Simulation summary

| crystal | symmetry | method | intensity reflection coefficient at 450 nm [%] | intensity reflection coefficient at 550 nm [%] | intensity reflection coefficient at 633 nm [%] | intensity reflection coefficient at 650 nm [%] |
|---|---|---|---|---|---|---|
| Al$_{2}$AgPd$_{8}$ | Immm | DFT (r2SCAN) | 57 | 61 | 62 | 62 |
| Rh$_{2}$TaTi | P4/mmm | DFT (r2SCAN) | 51 | 55 | 56 | 57 |
| MgLaGe$_{2}$ | Pnma | DFT (r2SCAN) | 51 | 46 | 46 | 47 |
| InZrSc$_{2}$N | P4/mmm | DFT (r2SCAN) | 54 | 52 | 53 | 52 |
| IrMn$_{3}$Zr$_{2}$ | R-3m | DFT (r2SCAN) | 53 | 55 | 57 | 57 |
| Ga$_{3}$Pd$_{4}$Ca$_{2}$Si | P-4m2 | DFT (r2SCAN) | 59 | 72 | 74 | 73 |
| C$_{16}$H$_{8}$Br$_{6}$IS$_{12}$ | P-1 | r²SCAN+rVV10 | 19 | 17 | 15 | 14 |
| V$_{4}$SiC$_{2}$As | P-6m2 | DFT (r2SCAN) | 43 | 53 | 56 | 56 |
| C15b Ni$_{4}$MgCa | - | DFT (r2SCAN) | 50 | 62 | 64 | 64 |
| Cu$_{4}$Hf$_{3}$Si$_{4}$ | Immm | DFT (r2SCAN) | 45 | 49 | 50 | 50 |
| GaZn$_{3}$Mg$_{2}$ | Cm | DFT (r2SCAN) | 78 | 74 | 65 | 64 |
| Rh$_{2}$SiSb | Pmn2$_{1}$ | DFT (r2SCAN) | 49 | 49 | 50 | 50 |
| In$_{3}$Nb$_{12}$Ti | Pmmm | DFT (r2SCAN) | 56 | 59 | 60 | 61 |
| Ga$_{4}$Cu$_{3}$Zr$_{2}$ | Cmce | DFT (r2SCAN) | 46 | 49 | 55 | 55 |
| Sn$_{2}$Co | Fm-3m | DFT (r2SCAN) | 41 | 59 | 52 | 49 |
| AlRu$_{3}$Nb$_{2}$ | Cmmm | DFT (r2SCAN) | 58 | 56 | 52 | 52 |
| RhRuYSi$_{2}$ | I-4m2 | DFT (r2SCAN) | 40 | 54 | 50 | 50 |
| SnRh$_{4}$La | F-43m | DFT (r2SCAN) | 58 | 66 | 73 | 72 |
| Nb11Ru | Immm | DFT (r2SCAN) | 58 | 61 | 62 | 62 |
| AlNiY$_{2}$Si | Imm2 | DFT (r2SCAN) | 46 | 50 | 57 | 58 |
| NiCrHf$_{2}$ | P4/mmm | DFT (r2SCAN) | 46 | 48 | 52 | 51 |
| AlPt$_{6}$Mn | P4/mmm | DFT (r2SCAN) | 63 | 58 | 58 | 59 |
| Al$_{4}$CoSc$_{5}$ | P4/mmm | DFT (r2SCAN) | 53 | 55 | 55 | 56 |
| Ir$_{4}$MgLa$_{2}$Si$_{3}$ | P-4m2 | DFT (r2SCAN) | 46 | 46 | 47 | 48 |
| Ba2Ag3SnSb4 | P-4m2 | r²SCAN+rVV10 | 49 | 48 | 46 | 45 |
| AuIrZr$_{2}$ | P4/mmm | DFT (r2SCAN) | 43 | 55 | 63 | 64 |
| SnIr$_{4}$Y$_{5}$ | P4/mmm | DFT (r2SCAN) | 39 | 49 | 59 | 61 |
| RhRuSrB$_{2}$ | I-4m2 | DFT (r2SCAN) | 30 | 39 | 36 | 35 |
| YPd2Ag3 | P6/mmm | DFT (r2SCAN) | 48 | 46 | 54 | 56 |
| GaNiPr | Pnma | DFT (r2SCAN) | 49 | 54 | 52 | 52 |
| CuPt$_{3}$La$_{2}$Ge$_{4}$ | P-4m2 | DFT (r2SCAN) | 43 | 44 | 48 | 50 |
| Pd$_{4}$SrAs$_{3}$ | P4/mmm | DFT (r2SCAN) | 38 | 52 | 50 | 49 |